crystal & space group & method & result \\
\hline
barium gallium aluminum germanide BaGa$_{2}$AlGe & Imm2 & DFT (r2SCAN) & Im ε$_{inter}$ at ħω = 3 eV 18; Im ε$_{inter}$ at ħω = 5 eV 6.1 \\
TlCs$_{3}$Ge$_{2}$O$_{7}$ & C2/c & DFT (r2SCAN) & zz component of the Tl electric-field-gradient tensor in its principal axis system 7.55 ×10²¹ V/m²; Tl-site field-gradient asymmetry parameter 0.35; zz component of the Ge electric-field-gradient tensor in its principal axis system -9.74 ×10²¹ V/m²; Ge-site field-gradient asymmetry parameter 0.54; absolute value of eQV_zz/h at the germanium nucleus 46.1 MHz; highest NQR transition frequency for Ge 7.51 MHz \\
barium gallium antimonide Ba$_{2}$GaSb$_{2}$ & Ibam & r²SCAN+rVV10 & plasma frequency 2.04 eV; √⟨v_F²⟩ 3.86 ×10⁵ m/s; bulk resistivity × electron mean free path 52.8 ×10⁻¹⁶ Ω m²; min. plasma freq. 1.19 eV; largest intraband plasma frequency 3.00 eV; figure of merit ρλ along the optimal transport axis 29.3 ×10⁻¹⁶ Ω m² \\
strontium zinc germanide SrZnGe & P$\bar{6}$m2 & DFT (r2SCAN) & real part of the dielectric function at 633 nm 7.1; imaginary permittivity ε″ at 633 nm 22 \\
Cs$_{2}$LiMnC$_{6}$N$_{6}$ & Fm$\bar{3}$m & DFT (r2SCAN) & Cs 5p PDOS per atom integrated over occupied states 6.0; normalized first moment of the occupied Cs 5p projected density of states about the VBM -8.28 eV; Mn 3d PDOS per atom integrated over occupied states 5.5; normalized first moment of the occupied Mn 3d projected density of states about the VBM -3.25 eV; C 2p PDOS per atom integrated over occupied states 2.6; normalized first moment of the occupied C 2p projected density of states about the VBM -4.34 eV \\
La2Au3Zn4Al & P-4m2 & DFT (r2SCAN) & bulk elastic modulus 91 GPa \\
C$_{10}$H$_{16}$Br$_{4}$Se & C2/c & r²SCAN+rVV10 & distance between the nearest carbon and hydrogen atoms 1.09 Å; distance between the nearest carbon and bromine atoms 1.96 Å; distance between the nearest carbon and selenium atoms 2.00 Å; distance between the nearest selenium and bromine atoms 2.56 Å \\
PaReAl$_{2}$ intermetallic & P2$_{1}$/m & DFT (r2SCAN) & Pa 6d PDOS per atom integrated over occupied states 3.3; band center ε_6d − E$_{F}$ of occupied Pa states -3.19 eV; Pa 5f PDOS per atom integrated over occupied states 1.7; band center ε_5f − E$_{F}$ of occupied Pa states -1.38 eV; Re 5d PDOS per atom integrated over occupied states 6.1; band center ε_5d − E$_{F}$ of occupied Re states -2.52 eV \\